Calculated properties

enargite Cu3AsS4, W substitutional on As (W_As), site fraction 1/4 by LDA (remark: doubtful: it includes the strain energy of another functional's geometry) → ΔE_sub -0.95 eV
V-Mo compound V5Mo3 in P4/mmm, #123, W substitutional on Mo (W_Mo) (site 2 of 2), site fraction 1/12 by HSE06 → ΔE_sub 0.12 eV
Nb-W-Mo compound NbWMo2 in F-43m, #216, Ti substitutional on W (Ti_W), site fraction 1/8 by BEEF-vdW (remark: doubtful: it includes the strain energy of another functional's geometry) → ΔE_sub -0.22 eV
Pt-Al compound Pt2Al in Fm-3m, #225, Cu substitutional on Pt (Cu_Pt), site fraction 1/16 by r2SCAN+SOC (remark: doubtful: it includes the strain energy of another functional's geometry) → ΔE_sub 1.09 eV
L10 NiPt in P4/mmm, Ga substituting for Pt, 1 in 16 by BEEF-vdW (remark: doubtful: it includes the strain energy of another functional's geometry) → ΔE_sub -0.91 eV
RbBeCl3 in C2/m, K substituting for Rb, 1 in 6 by r2SCAN+D4 → ΔE_sub 0.13 eV
barium platinum oxide Ba4PtO6 in R-3c, #167, Rh substitutional on Pt (Rh_Pt), site fraction 1/4 by PBEsol → ΔE_sub -0.12 eV
Rh-Co-Al compound RhCoAl2 in Fm-3m, #225, Ru substitutional on Co (Ru_Co), site fraction 1/8 by r2SCAN (remark: doubtful) → ΔE_sub -0.84 eV
indium monosulfide (InS) in Pnnm, #58, Zn substitutional on S (Zn_S), site fraction 1/16 by r2SCAN+SOC → ΔE_sub 3.86 eV
rhombohedral indium monoselenide, Au substitutional on In (Au_In) (site 2 of 2), site fraction 1/14 by GAM (remark: doubtful: it includes the strain energy of another functional's geometry) → ΔE_sub 1.46 eV
tetragonal PbTiO3 in P4mm, Ru substituting for Ti, 1 in 8 by HSE06 (remark: doubtful: it includes the strain energy of another functional's geometry) → ΔE_sub 7.34 eV
arsenic(III) selenide (As2Se3) in C2/m, #12, Co substitutional on As (Co_As) (3-fold site), site fraction 1/12 by rVV10 → ΔE_sub 0.62 eV